DFT results

## gallium mononitride, point defect Ti_i, charge +2, spin 1, about C3v symmetry, nucleus: Ga with 4 N at 1.94 to 1.97 Å, 4.08 Å from the atom with the most spin, mean of 3 alike
PBEsol on HSE06 geometries results
C_Q(⁶⁹Ga): 13.6 MHz
Voronoi spin population of the atom: 0.004 electrons

## β-gallium sesquioxide, point defect V_Ga, charge -1, spin 1, on the Ga site with 4 O at a mean 1.84 Å, about C2h symmetry, nucleus: Ga with 6 O at 1.92 to 2.09 Å, 1.97 Å from the atom with the most spin, mean of 4 alike
DD-PBE0 on HSE06 geometries results
C_Q(⁶⁹Ga): 12.2 MHz
Voronoi spin population of the atom: -0.006 electrons